Simulation summary

harmonic transition-state theory on RPBE//rev-vdW-DF2 run on reaction Cu(P(CH3)3)(Cp)* → Cu(Cp)* + P(CH3)3* on Al-terminated θ-CuAl2(001) precovered with 6.6 CH3 per nm², in-plane cell area 1.83 nm² (remark: the surface itself rearranges; the layer rearranges into a higher form than its reference, and a lower one may exist; may be too fast, as any rise to the separated fragments isn't counted; the reactant is unbound in this method, so this means little) finished: base-10 logarithm of the forward reaction rate constant in s⁻¹ at 200 °C = -14.7, base-10 logarithm of the forward reaction rate constant in s⁻¹ at 300 °C = -10.1, base-10 logarithm of the forward reaction rate constant in s⁻¹ at 400 °C = -6.9
r²SCAN run on an extra Ir atom in amorphous HfAl2O5, charge 0, mean over cells (remark: a learned potential made the glass) finished: Bader charge of iridium (Ir) at the beginning of the diffusion hop = -0.12 e, M_tot at the migration IS = 1 Bohr magnetons, distance between Ir and the closest neighboring atom in the initial configuration for migration = 1.98 Å, initial-state strain energy of the glass matrix for migration = 1.62 eV
HSE06 on r2SCAN geometries run on In-Ga-O in the amorphous phase (In:Ga at. ratio 2:1), In atom (bonded to 5 O at 2.08 to 2.40 Å), pristine, quenched model 6 (remark: such values missed their lab check, which had only other elements; a learned potential made the glass) finished: ¹¹⁵In C_Q = -108 MHz
harmonic transition-state theory on optB88-vdW//rev-vdW-DF2 run on reaction Ti(CH3)Cl3* + Si* → Ti(CH3)Cl2* + SiCl* on Si-terminated C54-TiSi2(111) precovered with 8.8 Si per nm², in-plane cell area 1.36 nm² (remark: the same calculation in rev-vdW-DF2 missed its lab check on clean surfaces' barriers; the barrier may be too low, as DFT didn't follow the whole path; DFT didn't follow the whole path; may be too fast, as any rise to the separated fragments isn't counted) finished: log10(kf/s⁻¹) at 200 °C, per site at unit coverages = 8.7, log10(kf/s⁻¹) at 300 °C, per site at unit coverages = 9.3, log10(kf/s⁻¹) at 400 °C, per site at unit coverages = 9.8
DD-r2SCAN run on Si (silicon), Clᵢ–Bi_{Si} complex, net spin moment: 0 μB for charge +2, 1 μB for charge +1 (remark: one charge is never the lowest (negative U); the pair isn't bound at some charges; from an extrapolated curve; such barriers missed their lab check, and real ones can be far lower) finished: classical hole capture barrier at charge +1 from the configuration coordinate diagram = 0.09 eV
HSE06 ΔSCF on r2SCAN+rVV10 geometries run on α-cristobalite SiO₂(101) surface with 4.9 single silanol groups per nm², Ga atom (in C4H10GaO3; bonded to 2 C, and to O of the surface) of the adsorbed product of the step O-GaEt2* + O3 → O-GaEt(CH2CH2-OOOH)* (earlier: GaEt3 binds at O-H and loses Et as C2H6), 0.61 nm⁻² coverage (remark: its lab check passed, but had no case like this; its calibration, in a metal, may not carry over; the product may have lower forms) finished: Ga 2p3/2 core ionization energy (relative to the vacuum level of the surface with no adsorbate, calibrated using one experimental peak) = 1122.95 eV
optB88-vdW//rev-vdW-DF2 run on reaction HfCpCl* → Hf(Cp)* + Cl* on Si-terminated HfSi(210) (axes b < c < a) (remark: the same calculation in rev-vdW-DF2 missed its lab check) finished: activation barrier relative to the adsorbed reactant = 1.23 eV
ωB97M-V/SMD//B3LYP-D4 run on intermediate in the aqueous cleavage of the Si-N bond of Si(NHSiH3)2F-NHSiH3 (a cluster model of silicon nitride) by acetic acid, 3 further explicit waters, etchant at 1 mol/L, associative path; at this point: adduct finished: Wiberg bond index of the Si–N bond to the leaving group = 0.53, IAO partial charge of the central Si = 1.79 e, partial charge on the leaving nitrogen from intrinsic atomic orbital analysis = -0.96 e, Wiberg bond order (WBO) of the new silicon–oxygen bond = 0.41